Within ωB97M-V//r2SCAN+rVV10 with a CCSD(T) cluster correction, the ligand transfer F* + B(CH3)3 → CH3* + BF(CH3)2, which hands CH3 to a top Si atom (originally bonded to 3 O and 1 F) on a-SiO2 surface, F surface density 4.1 nm⁻² (1.45 nm² surface cell) (remark: r2SCAN+rVV10 missed its lab check on barriers; one patch of a glass that a learned potential made; the surface is metastable, as it has a lower form) is found to have an activation barrier (from the adsorbed state) of 2.19 eV, a transition-state energy (relative to the separated reactants) of 1.70 eV, a reverse barrier (from the adsorbed products) of 2.32 eV and an overall barrier (largest rise from any state to a later one, desorption included) of 2.19 eV.

Within r2SCAN, an O atom (bonded to 2 Ga and 1 Zn; 3.90 Å from the defect) at an O vacancy holding one H (charge -1; as H on metal; the missing O was bonded to 1 Ga and 2 Zn; nearest metals Zn at 1.3 Å, Zn at 2.0 Å, Ga at 2.7 Å, Ga at 3.2 Å and Ga at 3.4 Å) in a-GaZnO (Ga:Zn = 1:2) (remark: not checked against measurements; a learned potential made the glass; metals trap two of the electrons, and in HSE06 such forms are almost never as stable as charge +1; without the cell's charged background, about 0.2 eV higher per unit of positive charge; with the core hole its sign may differ) is found to have an initial-state O 1s binding-energy shift (relative to its element's mean in the defect-free film) of -0.16 eV and an initial-state O 1s binding-energy shift (relative to the same atom without the defect) of -0.05 eV.

Within HSE06 on r2SCAN geometries, Si-site N at the 90° C-core Shockley partial in SiC in F-43m (Burgers vector 1/6⟨112⟩, line along ⟨110⟩, glide plane (111), core structure: glide set, with the double-period reconstruction, one defect per 12.3 Å of line) (remark: not checked against measurements) is found to have a most stable charge state (at the core, Fermi level at mid-gap) of 1 e, a most stable charge state (in the bulk, Fermi level at mid-gap) of 1 e, a transition level above the bulk valence band (+1/0, at the core) of 1.53 eV, a transition level above the bulk valence band (0/-1, at the core) of 1.94 eV, a transition level above the bulk valence band (+1/0, in the bulk) of 1.86 eV and a transition level above the bulk valence band (0/-1, in the bulk) of 2.19 eV.

An Y-for-Hf substitution in HfO2 in Pca21 (charge +1, spin 1, about C1 symmetry, nucleus: O with 3 Hf at 2.06 to 2.30 Å and 1 O at 2.32 Å, 2.81 Å from the atom with the most spin) was studied in PBEsol on HSE06 geometries (remark: a lower, rearranged state exists; the defect's images may have set the spin's place; the electron may be partly the host's own), where its isotropic ¹⁷O hyperfine coupling a equals -13.2 MHz, its axial ¹⁷O hyperfine coupling b (A∥ = a + 2b) equals -25.9 MHz, its quadrupole coupling eQVzz/h of ¹⁷O equals -5.09 MHz and its net spin on the atom (in its Voronoi cell) equals 0.341 electrons.

Within r2SCAN, SnCu3 in Pmmn (D0a with b < c < a, relaxed shear, slip plane (010), shear direction [100]) is found to have a distance between the Cu-Cu neighbours that the load stretches most (at 17.5% shear strain) of 2.985 Å, a distance between the Cu-Cu neighbours that the load stretches most (at 19.2% shear strain) of 3.029 Å and a distance between the Cu-Cu neighbours that the load stretches most (at 21% shear strain) of 3.073 Å.

Within r2SCAN, an O atom (bonded to 1 In, 1 Ga and 2 Zn; 3.13 Å from the defect) at an O vacancy with one H 4.0 Å away (charge +1; as H on metal; the missing O was bonded to 1 In and 2 Zn; the metals nearest to the vacant site are Zn at 1.8 Å, In at 2.2 Å, Zn at 2.3 Å, In at 2.8 Å and Ga at 3.1 Å) in a-InGaZnO4 obtained at a quenching rate of 270 K ps⁻¹ (remark: not checked against measurements; a learned potential made the glass; includes a lasting rearrangement of the glass; without the cell's charged background, about 0.2 eV higher per unit of positive charge; with the core hole its sign may differ) is found to have an initial-state O 1s binding-energy shift (relative to its element's mean in the defect-free film) of -0.23 eV and an initial-state O 1s binding-energy shift (relative to the same atom without the defect) of -0.26 eV.

Within r2SCAN+rVV10 with HSE06 band edges, a Sc-for-In substitution in AlIn3As4 in P-43m (ordered alloy, under the most favorable growth conditions for the defect, Δμ_Sc = -2.51 eV and Δμ_In = 0 eV relative to the elemental phases) (remark: not checked against measurements) is found to have a formation energy with Fermi level at valence band top (charge 0) of 1.31 eV and a formation energy with Fermi level in mid gap of 1.31 eV.

Within LAK with a full core hole on r2SCAN geometries, an O atom (neighbours Ga at 1.77 Å (which has 4 O), Ga at 1.82 Å (3 O); 2.96 Å from the defect) at an O vacancy (charge 0; the missing O was bonded to 3 Ga; nearest metals Ga at 1.5 Å, Ga at 1.5 Å, Ga at 3.4 Å, Ga at 3.7 Å and Ga at 3.7 Å) in a-InGaO (In:Ga = 1:5) (remark: such values missed their lab check; a learned potential made the glass; includes a lasting rearrangement of the glass) is found to have a shift of the onset of the O K-edge absorption (relative to the same atom without the defect) of -0.51 eV and a shift of the centroid of the O K-edge absorption (relative to the same atom without the defect) of -0.01 eV.